Simulation summary

Boltzmann equation in r2SCAN predicts that Be2Ge3O8 (space group Pmn21) (temperature: 300) has a mean phonon Γ/ω (r2SCAN, 300 K) of 0.8 % and a fraction of the phonon thermal conductivity carried by interband tunneling at room temperature (r2SCAN BTE) of 2.00 %.
r²SCAN predicts that BiMg2Sc3S8 (space group R-3m) has a theoretical density of 3.39 g/cm3, an E_compound − E_competing phases of 21 meV per atom and an E_coh per atom of 4.68 eV atom⁻¹.
r²SCAN gives YSiHBrF3 (space group Cmcm) a mean atomic volume of 21 A^3/atom.
HSEsol gives Cs4NaSn8TeI3Cl16 (space group P1) a mean atomic volume of 35 A^3/atom.
Boltzmann equation in PET-MAD, on a structure that the potential relaxed and DFT didn't predicts that cubic CdS (space group #216) (temperature: 300) has an isotropic average of the lattice thermal conductivity κl at room temperature from MLP-based BTE calculations of 13.66 W/(m K), a κL along the highest-κL direction (BTE, MLIP, 300 K) of 13.66 W/(m K), a lowest directional lattice thermal conductivity at room temperature from the Boltzmann transport equation with a machine-learning interatomic potential of 13.66 W/(m K), a highest-to-lowest directional ratio of lattice thermal conductivity κl at room temperature obtained by solving the BTE with a machine learning potential (MLP) of 1.00, a κL,avg (300 K, isotopically pure, BTE, MLIP) of 14.34 W/(m K) and a MLIP-BTE average phonon linewidth normalized by frequency at room temperature of 1.02 %. Measurements on CdS (P63mc) find a thermal conductivity of 20 W/(m K) (300 K, approximate).
r²SCAN predicts that PaNiSn (space group F-43m) has a theoretical density of 10.35 g/cm3, an E_coh per atom of 5.23 eV atom⁻¹ and a DOS at EF of 0.64 per eV per atom.
r2SCAN+rVV10 gives monoclinic Nb₂SiTe₄ (space group #15) (nonmagnetic calculation) a G-modulus of 25.1 GPa and an E-modulus of 62.3 GPa.
r²SCAN gives the (001) surface of monoclinic Cr₂Nb₂C₃ (space group #12) a WF of 4.2 eV.
r²SCAN gives hexagonal Mg₆Ca₃Si₅ (space group #176) a formation energy from the elements of -0.4 eV atom⁻¹.
r2SCANh predicts that trigonal WTaKO₆ (space group #143) has a static dielectric constant κ of 12.
r2SCAN+U gives orthorhombic WV₄Ta₂Ti₃O₂₀ (space group #35) a theoretical minimum direct energy gap of 0.89 eV.
r²SCAN predicts that orthorhombic CoTa₄Si (space group #65) has a G-modulus of 109 GPa and an E-modulus of 283 GPa.
HSE06 gives orthorhombic Pa₂MgO₆ (space group #71) a net magnetization of 0.0 μB/atom.
r²SCAN predicts that Li2PtO3 (space group Fddd) has a formation energy from the elements of -1.5 eV atom⁻¹.
r²SCAN predicts that the (001) surface of orthorhombic MoNb₄Hf (space group #51) has a specific surface energy of 2.2 J/m².
r²SCAN gives monoclinic Ti₃LiN₄ (space group #12) a formation energy from the elements of -1.7 eV atom⁻¹.